Within DFT (LDA), a (110) slab of GaMg₂Li (space group Fm3̄m) (9.2 Å thick layer) is found to have a surface energy of 0.72 J/m².

A (100) slab of CdMg₂O₃ (space group C2/m) (6.6 Å thick layer) was studied in revPBE (remark: doubtful: it includes the strain energy of another functional's geometry), where its surface energy equals 0.43 J/m².

Within DFT-PBE, a (112̄0) slab of Si₂CGe (space group P3m1) (6.8 Å thick layer) (remark: doubtful: it includes the strain energy of another functional's geometry) is found to have a surface energy of 0.26 J/m².

A (010) slab of monoclinic KO₃Cl (space group P2₁/m) (8.4 Å thick layer) was studied in PBE+D3, where its surface energy equals 0.33 J/m².

Within PET-OMat-S (machine-learned potential), a (001) slab of NiCoGeSi (space group P2₁/m) (11.7 Å thick layer) is found to have a surface energy of 1.42 J/m².

A (001) slab of rock-salt calcium selenide (space group Fm3̄m) (5.9 Å thick layer) was studied in PBE+D3, where its surface energy equals 0.56 J/m².

The (001) surface of Cu2NiSn (space group Cmcm) (8.7 Å film) was studied in DFT-r2SCAN (remark: doubtful: it includes the strain energy of another functional's geometry), where its surface energy equals 1.20 J/m².

A (112̄0) slab of ordered ZnSe₀.₅Te₀.₅ (space group R3m) (6.2 Å thick layer) was studied in PET-OMat-S+D3(BJ) (machine-learned potential), where its surface energy equals 0.48 J/m².